First-principles data

Q: What does r2SCAN+rVV10 give for the etch step *Ru + *OH + HBr(g) → *Ru-Br + H2O(g) (HBr turning OH into H2O; once the site has reacted with 1 HBr) on Ru(0001), with a quarter layer of O in hcp hollows (2×2) (lateral cell area of 1.01 nm²) (remark: other bonds change too; the reference surface relaxed to a lower form)?
A: The d(Ru–Br) of the new bond in the product is 2.60 Å.

Q: What does GGA-PBEsol give for tetragonal (P42/nmc) HfO2 with Pr on 6.25% of the cation sites and compensating vacancies on 1.56% of the O sites (stress-free, one quasi-random Hf30Pr2O63 cell) (remark: not checked against measurements; the tetragonal cell is distorted, and is tetragonal only on average; the cell is held, and may deform if free)?
A: The average ion-clamped dielectric constant ε_∞ is 5.10.

Task: estimate the rev-vdW-DF2 result for AlH(CH3)(ads) on RhAl(110) with Al/Rh termination (remark: a bond is so stretched that an adsorbate may be little more than its pieces).
Answer: adsorbate net charge from Bader charge analysis 0.91 e, work function shift on adsorption at 1 adsorbate per 1.01 nm² -0.34 eV and highest harmonic vibrational frequency of the adsorbate 3025 1/cm

Task: estimate the B2GP-PLYP-D3(BJ)//ωB97X-D3(BJ) result for electron-attachment-induced PF3 loss from gas-phase Ni(PF3)2 giving Ni(PF3)⁻ (remark: not checked against measurements).
Answer: thermochemical threshold E_th(0 K) 0.78 eV

Task: estimate the HSE06 on r2SCAN+rVV10 geometries result for ZrO2:Al (Pca2₁, 6.25% cation-site substitution, 1.56% of O sites vacant for charge balance) ((001) film, 0% biaxial strain, Zr30Al2O63 SQS cell, homogeneous polarization switching via Pbcm with O crossing the cation planes).
Answer: calculated band gap (at the transition state) 4.88 eV

Q: What does PBEsol ΔSCF on r2SCAN geometries give for the N–Cl complex (NSe–ClSe) in 2H-tungsten(IV) selenide (2H polytype, at the measured lattice, charge 0, atom: N with 3 W at 2.00 Å, part of the defect) (remark: such values missed their lab check)?
A: The N 1s core-level binding energy shift relative to substitutional N on the Se site in charge state -1 is 0.61 eV.

Q: What does rev-vdW-DF2 with HSE06 band edges give for a P interstitial (P_i) in rutile germanium(IV) oxide (using elemental reference phases for the atomic chemical potentials) (remark: a lower state may be missing; an unsure finite-size correction; not checked against measurements)?
A: The formation energy with the Fermi level at midgap is 1.92 eV and the stable charge state q at midgap E_F is 5 e.

Q: What does HSE06 on r2SCAN geometries give for an O atom (bonded to 2 In and 1 Ga; 2.92 Å from the defect) at an O vacancy (charge 0; the missing O was bonded to 2 In and 2 Ga; nearest metals In at 2.0 Å, In at 2.0 Å, Ga at 2.1 Å, Ga at 2.5 Å and Ga at 3.1 Å) in amorphous indium-gallium oxide (1:5 In:Ga) (remark: such values missed their lab check; a learned potential made the glass)?
A: The nuclear quadrupole coupling constant C_Q of ¹⁷O is 5.39 MHz.

Q: What does HSE give for a H interstitial (H_i) in c-elemental silicon (charge 0, spin 1/2, about D3d symmetry, nucleus: Si with 4 Si at 2.35 to 2.36 Å, 4.15 Å from the atom with the most spin, mean of 6 alike) (remark: this charge is never the stable one; probably depends on the cell's size)?
A: The net spin within the atom's Voronoi cell is 0.003 electrons and the PAW-sphere s spin population of the atom is 0.001 electrons.

Q: What does r²SCAN give for WSi2 (tungsten silicide) (space group I4/mmm, #139) (C11b-type, uniaxial deformation normal to the (110) plane, zero transverse strain) (remark: past the first instability in r2SCAN)?
A: The relative change in volume ΔV/V_0 under 12% tensile strain is 12.0 %, the relative change in volume ΔV/V_0 under 15% tensile strain is 15.0 %, the relative change in volume ΔV/V_0 under 18% tensile strain is 18.0 %, the relative change in volume ΔV/V_0 under 21% tensile strain is 21.0 %, the relative change in volume ΔV/V_0 under 24% tensile strain is 24.0 % and the relative change in volume ΔV/V_0 under 27% tensile strain is 27.0 %.

Q: What does LC-ωPBE-D3(BJ)/SMD//B3LYP-D4 give for the reaction HF + Si(NH2)(OSiH3)2(NHSiH3) → SiH3(NH2) + SiF(NH2)(OSiH3)2 in aqueous solution (undissociated solutes at 1 mol L⁻¹ in pure water, no explicit solvent molecules) (remark: checked against only a few measurements; the continuum hydrates HF too weakly)?
A: The ΔG of reaction (25 °C) is -64.8 kJ mol⁻¹.

Q: What does rev-vdW-DF2 give for SiF2I(ads) on NiSi2(111) with Si termination?
A: The adsorbate net charge from Bader charge analysis is -0.24 e, the work function shift on adsorption at 1 adsorbate per 1.15 nm² is 0.32 eV and the highest harmonic vibrational frequency of the adsorbate is 876 1/cm.

Q: What does r²SCAN give for H trapped at a vacancy of Al in PtAl2 (space group Fm-3m) (H next to 1 Pt and 1 Al) (remark: rough, from a coarse k-mesh)?
A: The relaxation volume is -3.5 Å³.

Task: estimate the r2SCAN+rVV10 result for the band of the rock of CH3 bonded to Si (the 3rd highest in wavenumber of 4 such; one mode per cell) at the reacting site after the step O-H* + SiMe3Cl → O-SiMe2Cl* + CH4 on α-cristobalite SiO2(101) slab bearing 4.9 single silanols (≡Si-OH) per square nanometer of surface (lateral cell size 1.6 nm²) (remark: such values missed their lab check in r2SCAN+rVV10; the product may have lower forms).
Answer: harmonic vibrational frequency 751 1/cm and harmonic frequency of the deuterated isotopologue (D replacing H) 583 1/cm

Task: estimate the r2SCAN-D4//ωB97X-D3(BJ) result for the gas-phase dissociative ionization e⁻ + SnCl2(NEt2) → SnCl2⁺ + NEt2 + 2 e⁻ (remark: not checked against measurements).
Answer: thermochemical threshold E_th(0 K) 10.90 eV

Task: estimate the LAK ΔSCF on r2SCAN geometries result for an O atom (neighbours Ga at 1.90 Å (which has 4 O), Zn at 1.96 Å (4 O), Zn at 2.04 Å (4 O), Zn at 2.05 Å (4 O); 2.46 Å from the defect) at interstitial H (charge -1; as H on metal; nearest metals Ga at 1.6 Å, Zn at 2.0 Å, Zn at 2.8 Å, Zn at 2.9 Å and Zn at 3.1 Å) in amorphous gallium-zinc oxide (1:5 Ga:Zn) (remark: not checked against measurements; a learned potential made the glass; usually not the lowest form at this charge; includes a lasting rearrangement of the glass; without the cell's charged background, about 0.2 eV higher per unit of positive charge).
Answer: O 1s XPS binding energy shift vs. the mean over O atoms in the defect-free film 0.12 eV

Q: What does ωB97M-V without VV10//ωB97X-D3(BJ) give for gaseous MoSCl3 (name: trichlorosulfidomolybdenum) (remark: not checked against measurements)?
A: The average static electronic dipole polarizability is 16.1 Å³.

Task: estimate the PBE0-D3(BJ)//ωB97X-D3(BJ) result for the gas-phase dissociative electron attachment e⁻ + α-terpinene → C9H13 (SMILES C[CH]C1=CC=C(C)CC1) + CH3⁻ (parent molecule: 1-isopropyl-4-methyl-1,3-cyclohexadiene) (remark: not checked against measurements).
Answer: thermochemical threshold E_th(0 K) 2.72 eV

Task: estimate the r2SCAN+rVV10 result for a 5-layer stack of MoS2 in AbA BaB CbC BaB AbA stacking (sites labeled bottom to top, uppercase for anions and lowercase for cations) (remark: not checked against measurements).
Answer: E_v(Γ) vs. top-surface vacuum level -5.539 eV, VBM weight on layer 1 from the bottom 6 %, VBM weight on layer 2 from the bottom 26 %, VBM weight on layer 3 from the bottom 35 %, VBM weight on layer 4 from the bottom 26 % and VBM weight on layer 5 from the bottom 6 %

Q: What does DD-PBE0 on r2SCAN geometries give for Ni_i in a-SiN:H ([H] = 20 at.%) (total charge -1, E_F halfway between the band edges, sample mean over cells with the metal at each cell's lowest-energy site) (remark: not checked against measurements; the glass is a bond-switching model; the guest binds to a flaw of the glass in some cells)?
A: The solution energy relative to an isolated Ni atom is -1.67 eV.

Task: estimate the r2SCAN+rVV10 result for a polar tetragonal (P4mm) KNbO3(001) slab between the (001) faces of two short-circuited palladium electrodes (17 cation planes thick, ending in KO, fcc Pd strained to fit the film, abrupt single-domain model) (remark: not checked against measurements).
Answer: out-of-plane electric field in the film (negative when opposite to the polarization) -2.5 MV/cm

Task: estimate the r²SCAN result for an O atom (bonded to 2 In and 1 Ga; 3.00 Å from the defect) at an O vacancy holding one H (charge -1; as H on metal; the missing O was bonded to 2 In, 1 Ga and 1 Zn; nearest metals Ga at 2.1 Å, In at 2.1 Å, Zn at 2.4 Å, In at 2.5 Å and In at 3.6 Å) in amorphous indium gallium zinc oxide with an atomic ratio of In:Ga:Zn = 3:2:1 (remark: such values missed their lab check; a learned potential made the glass; metals trap two of the electrons, and in HSE06 such forms are almost never as stable as charge +1; includes a lasting rearrangement of the glass).
Answer: nuclear quadrupole coupling constant C_Q of ¹⁷O 5.02 MHz and asymmetry parameter of the nuclear quadrupole interaction 0.28

Q: What does ωB97X-D3(BJ) give for the reactant complex of the gas-phase reaction HfCpCl3 + Si(OOH)(OSiH3)3 → Hf(OOSi(OSiH3)3)CpCl2 + HCl (singlet; second reactant: a molecular model of a hydroperoxide; surface modeled: silica)?
A: The scissile Hf–Cl bond distance is 2.46 Å, the Mayer bond order (MBO) of the Hf–Cl bond cleaved during the reaction is 0.91, the scissile H–O bond distance is 0.99 Å, the Mayer bond order (MBO) of the H–O bond cleaved during the reaction is 0.89, the Hf–O separation for the bond created by the reaction is 3.18 Å and the hafnium-oxygen bond order from Mayer analysis for the bond that the reaction forms is 0.06.

Task: estimate the ωB97X-D3(BJ) result for gaseous MoF4(OH) (name: tetrafluoro(hydroxo)molybdenum).
Answer: highest F Hirshfeld spin population 0.08 and Hirshfeld spin density on the hydroxide ligand 0.05